First-principles data

compound	system	functional	remark	⁶⁷Zn quadrupolar coupling constant C_Q [MHz]
melt-quenched amorphous InGaZnO4 (quench rate 3 K/ps)	Zn atom (bonded to 4 O; 3.93 Å from the defect) at an O vacancy (charge 0; the missing O was bonded to 1 Ga and 3 Zn; nearest metals Ga at 1.6 Å, Zn at 1.8 Å, Zn at 1.8 Å, Zn at 3.1 Å and Ga at 3.4 Å)	HSE06 on r2SCAN geometries	such values missed their lab check; a learned potential made the glass; the sign means little, as η is near 1	-20.1